{"formula": "slab model of the orthorhombic Pca21 ZrO2 (101) surface (free-standing, 8 cation layers)", "case": "2 adsorbed H2O per face in a 37 Å² cell, negative face given 1 H⁺ taken from the positive face, polar direction c", "xc": "r²SCAN+rVV10", "remark": "not checked against measurements", "eff. coordination no., cation layer 1 from the positive-polarization side": 5.3, "eff. coordination no., cation layer 2 from the positive-polarization side": 6.6, "eff. coordination no., cation layer 3 from the positive-polarization side": 6.8, "eff. coordination no., cation layer 4 from the positive-polarization side": 6.7, "eff. coordination no., cation layer 5 from the positive-polarization side": 6.8, "eff. coordination no., cation layer 6 from the positive-polarization side": 6.7}